{"formula": "Ga4Eu", "sg": "I4/mmm, #139", "case": "(100) face, film 8.6 angstroms in thickness", "xc": "HISS", "DOS near E_F (about ±0.2 eV) [states/eV per atom]": 0.321, "spin polarization P close to the Fermi level [%]": -17.15, "maximum spin magnetic moment on a single atom [Bohr magnetons]": 7.005}
{"formula": "Y8NSe3S3", "sg": "R-3m, #166", "case": "V(S) (q = 0), 30-atom supercell, referenced to the pure elements", "xc": "PBEsol", "E_form [eV]": 4.6}
{"formula": "MgSn3Zn2O6", "sg": "Pmm2", "case": "neutral Mg interstitial, 24-atom cell", "xc": "r²SCAN0", "calculated maximum bandgap in the neighbourhood of the Fermi energy [eV]": 1.242, "calculated electronic gap between occupied and empty levels [eV]": 1.242}
{"formula": "HgI2", "case": "2D slab", "xc": "r2SCAN", "a-axis lattice constant [Å]": 8.944, "thickness d from the bottommost to the topmost atom [Å]": 6.609}
{"formula": "Ti3Sb", "sg": "I4/mcm, #140", "case": "(101) face, film 11.6 angstroms in thickness", "xc": "PBEsol", "DOS near E_F (about ±0.2 eV) [states/eV per atom]": 1.117}
{"formula": "Cu2Ag7", "sg": "P-1, #2", "case": "(100) face, film 4.8 angstroms in thickness", "xc": "HISS", "remark": "doubtful: it includes the strain energy of another functional's geometry", "surface formation energy [J/m2]": 1.1}
{"formula": "V2Ca3O8", "sg": "C2/m, #12", "case": "Nb(V), sublattice concentration 1/8", "xc": "HSE06", "calculated maximum bandgap in the neighbourhood of the Fermi energy [eV]": 5.170, "calculated electronic gap between occupied and empty levels [eV]": 5.170, "experimental value": "undoped V2Ca3O8 (R3c): optical gap = 3.5 eV (fundamental absorption boundary, optical absorption)"}
{"formula": "Sc3Co2Si4", "sg": "C2/m", "case": "(010) surface, 7.8 Å film", "xc": "MACE-MPA-0 (machine-learned potential)", "surface formation energy [J/m2]": 1.8}
{"formula": "Sn5Se5S", "sg": "C2/m, #12", "case": "(100) face, film 6.1 angstroms in thickness", "xc": "r2SCAN", "average nearest-neighbour interatomic distance [Å]": 2.727, "height difference between the highest and lowest nuclei in the film [Å]": 3.822, "shortest nearest-neighbor distance [Å]": 2.672}
{"formula": "InAl4P3Sb2", "sg": "R3m", "case": "Cd substituting for In, 1 in 4", "xc": "PBEsol", "substitutional energy [eV]": 0.3}
{"formula": "Al4Pd2RhLa", "sg": "R-3m, #166", "case": "Al(Rh) (q = 0), supercell size: 32 atoms", "xc": "HSEsol", "DOS near E_F (about ±0.4 eV) [states/eV per atom]": 0.365}
{"formula": "Ru5Rh", "sg": "P-6m2", "xc": "r2SCAN", "cell volume per atom [A^3/atom]": 14}
{"formula": "MgCd3Te4", "sg": "I-42m", "case": "neutral Cd vacancy (site 1 of 2), 40-atom cell, from the pure elements", "xc": "r2SCAN", "remark": "doubtful", "E_form [eV]": 3.2}
{"formula": "L12 Pt3Mn", "case": "Nb(Pt), sublattice concentration 1/24", "xc": "r2SCAN", "a-axis lattice constant [Å]": 3.919, "doped-site bond distance d_avg, averaged over the 12 nearest neighbours [Å]": 2.769, "relative variation of the volume per atom [%]": 0.899}
{"formula": "Sc4Sb2PS", "sg": "Cmmm, #65", "xc": "LDA", "remark": "doubtful: it includes the strain energy of another functional's geometry", "Sc4Sb3S–Sc4P3S mixing energy (Cmmm endmembers as reference) [meV/atom]": 94.14}
{"formula": "Ir3Ru", "sg": "P6_3/mmc, #194", "case": "(10-11) face, film 9.6 angstroms in thickness", "xc": "optB88-vdW", "work function [eV]": 4.7}
{"formula": "CaRhBi2", "sg": "P4/nmm", "case": "(101) surface, 8.2 Å film", "xc": "r²SCAN+D3(BJ)+SOC", "DOS near E_F (about ±0.2 eV) [states/eV per atom]": 0.392}
{"formula": "L12 TiPt3", "sg": "Pm-3m", "case": "Ir substituting for Pt, 1 in 24", "xc": "HSE06", "DOS near E_F (about ±0.4 eV) [states/eV per atom]": 0.263}
{"formula": "Al2CaO4", "sg": "P2_1/m, #11", "xc": "mBEEF", "calculated maximum bandgap in the neighbourhood of the Fermi energy [eV]": 6.018, "calculated electronic gap between occupied and empty levels [eV]": 6.018}
{"formula": "Y2Pt6Si", "sg": "R-3m", "case": "(0001) surface, 17.3 Å film", "xc": "AM05", "work function [eV]": 4.7}
{"formula": "Sn3CuPd12", "sg": "P4/mmm, #123", "xc": "r2SCAN", "a-axis lattice constant [Å]": 3.992, "unit cell dimension c [Å]": 15.63}
{"formula": "BaSe3", "sg": "Pc, #7", "case": "V(Se) (q = 0) (site 1 of 3), supercell size: 32 atoms", "xc": "PBEsol", "average outward relaxation of the first-neighbor shell around the defect [Å]": -0.643, "maximum atomic displacement in the host lattice [Å]": 0.833}
{"formula": "ScYGe2", "sg": "Pmc2_1, #26", "xc": "r²SCAN+D3(BJ)-ATM", "cell volume per atom [A^3/atom]": 21}
{"formula": "AlInIr6", "sg": "P4/mmm, #123", "case": "Pd(Ir) (next to 4 In and 8 Ir), sublattice concentration 1/24", "xc": "r²SCAN+rVV10", "remark": "doubtful: it includes the strain energy of another functional's geometry", "substitutional energy [eV]": -0.6}